corundum (Al2O3), N interstitial (N_i), charge +3; DFT-r2SCAN; N–O interatomic distance (3 closest O neighbours): 1.44 Å; longitudinal force constant ΦL(N–O) for the 3 O atoms nearest to N: 9.8 eV/Å²; d(N–Al) to the closest Al atom: 2.16 Å; N–Al stretching force constant for the nearest Al atom: 4.1 eV/Å²; interatomic distance r_N–Al (2nd nearest Al): 2.29 Å; N–Al stretching force constant for the 2nd nearest Al atom: 6.2 eV/Å²